{"formula": "Hg6S5Se", "sg": "C2/m", "xc": "SevenNet-l3i5 (machine-learned potential)", "Voigt–Reuss–Hill shear modulus [GPa]": 15.09, "VRH Young's modulus [GPa]": 42.21, "Poisson's ratio from the Hill-averaged bulk and shear moduli": 0.399, "polycrystalline P-wave velocity [km s⁻¹]": 3.161, "S-wave velocity of the polycrystalline material [km s⁻¹]": 1.295, "θD from elastic constants [K]": 155.3}
{"formula": "Ta2Ti2Ir3Rh", "sg": "Fmmm", "case": "on the lattice of Ta2Mn2Ir3Rh", "xc": "PBEsol", "remark": "doubtful: it relaxed to a cell whose proportions differ from the given one's by over 8%; without LO-TO splitting", "top zone-centre optical mode [cm^-1]": 315}
{"formula": "Ba3Hf2O7", "sg": "I4/mmm", "xc": "PBEsol", "calculated direct band gap [eV]": 3.579}
{"formula": "BeAg₂TiSe₄", "sg": "I4̄", "case": "pressure: 1 GPa", "xc": "HSE06", "calculated direct band gap [eV]": 2.330}
{"formula": "Y2RuPdZn", "sg": "Imm2", "case": "on the lattice of Y2RuNiZn", "xc": "PBEsol", "calculated band-gap energy [eV]": 0.00}
{"formula": "Pd₃SnSe₅", "sg": "R3", "xc": "PBEsol", "volume [A^3/atom]": 19.7}
{"formula": "BaNi2P2", "sg": "I4/mmm", "case": "at 3 GPa", "xc": "r2SCAN", "remark": "without LO-TO splitting", "top zone-centre optical mode [cm^-1]": 347}
{"formula": "BiSbO3", "sg": "Pna21", "xc": "TASK", "hole conductivity effective mass (directional harmonic mean) [m_e]": 1.360}
{"formula": "zinc-blende Si₀.₅Ge₀.₅", "xc": "PBEsol", "Voigt–Reuss–Hill shear modulus [GPa]": 57.32, "VRH Young's modulus [GPa]": 139.1, "elastic stiffness c11 [GPa]": 138.1, "elastic stiffness c12 [GPa]": 52.46, "elastic stiffness c44 [GPa]": 69.67}
{"formula": "ordered TaW₀.₅Mo₀.₅C₂", "sg": "Pmm2", "xc": "WC", "remark": "doubtful: it includes the strain energy of another functional's geometry", "formation energy [eV atom⁻¹]": -0.23}
{"formula": "ZrSn₃SSe₇", "sg": "P3m1", "xc": "PET-OMat-S+D3(BJ) (machine-learned potential)", "elastic stiffness c44 [GPa]": 9.78, "Poisson's ratio from the Hill-averaged bulk and shear moduli": 0.268}
{"formula": "Ti8Mo2CoNi", "sg": "I4/mmm", "xc": "PET-OMat-S (machine-learned potential)", "elastic stiffness c11 [GPa]": 166.7, "elastic stiffness c12 [GPa]": 122.0, "elastic stiffness c13 [GPa]": 96.87, "elastic stiffness c33 [GPa]": 184.9, "elastic stiffness c44 [GPa]": -381.6}
{"formula": "CuNb5", "sg": "Cmmm", "xc": "PET-OMat-S (machine-learned potential)", "remark": "without LO-TO splitting", "top zone-centre optical mode [cm^-1]": 214}
{"formula": "LiIrBi2O6", "sg": "R3", "xc": "r2SCAN", "lattice constant a [Å]": 5.601, "lattice constant c [Å]": 13.94, "theoretical density [g/cc]": 9.377, "mean distance to the closest neighbouring atom [Å]": 2.055, "average bond length from Bi to its 6 closest atoms [Å]": 2.351}
{"formula": "SrZn₃Ga", "sg": "I4mm", "xc": "PBEsol", "density of states N(E) averaged over approximately EF ± 0.2 eV [states/eV per atom]": 0.436, "intraband plasma frequency ωp (isotropic average) [eV]": 5.873, "intraband plasma energy for polarisation parallel to the basal plane [eV]": 5.729, "free-carrier plasma energy in the c direction [eV]": 6.151, "⟨ρλ⟩ (orientational average) [10⁻¹⁶ Ω m²]": 11.48, "ab-plane ρ × λ [10⁻¹⁶ Ω m²]": 11.09}
{"formula": "LiTaPtHg", "sg": "F-43m", "case": "on the lattice of LiTaPtZn", "xc": "HSE12s", "calculated direct band gap [eV]": 1.860}